Calculated properties

At the r2SCAN+rVV10 level, AuCdNNi2 (No. 123) shows a density of states within about 0.2 eV of the Fermi level of 0.692 states/eV per atom.
According to HSEsol+SOC, Hf3N4Sc2 (No. 164) has a density of states within about 0.2 eV of the Fermi level of 0.219 states/eV per atom.
According to LDA, LaP2Ti (No. 166) (fixed LaScP2 cell) has a density of states within about 0.2 eV of the Fermi level of 0.706 states/eV per atom and a mean Fermi velocity of 3.210 10⁵ m/s.
At the mBEEF level, Co3PtGeSi3 (R3) (on the lattice of Co3NiGeSi3) shows a density of states within about 0.2 eV of the Fermi level of 0.408 states/eV per atom.
According to r2SCAN+SOC, Ir2PbSc (No. 225) has a density of states within about 0.2 eV of the Fermi level of 0.386 states/eV per atom, a largest spin moment on one atom of 0.508 μB and a largest orbital moment on one atom, in size of 0.067 μB.
At the r²SCAN level, Al2Au3Ta (No. 123) shows a density of states within about 0.2 eV of the Fermi level of 0.293 states/eV per atom, a Drude plasma energy (mean over directions) of 6.041 eV, a Drude plasma energy (in the basal plane) of 6.341 eV, a Drude plasma energy (along c) of 5.391 eV, a resistivity times mean free path, ρλ (mean over directions) of 11.72 10⁻¹⁶ Ω m² and a resistivity times mean free path, ρλ (in the basal plane) of 10.82 10⁻¹⁶ Ω m².
At the r²SCAN level, HfNi3Zn4 (No. 139) (fixed HfTi3Zn4 cell) shows a density of states within about 0.2 eV of the Fermi level of 0.767 states/eV per atom, a spin polarisation near the Fermi level of 29.57 % and a largest spin moment on one atom of 0.491 μB.
According to HISS, tantalum diantimonide (No. 129) (fixed HfSb2 cell) has a density of states within about 0.2 eV of the Fermi level of 0.485 states/eV per atom.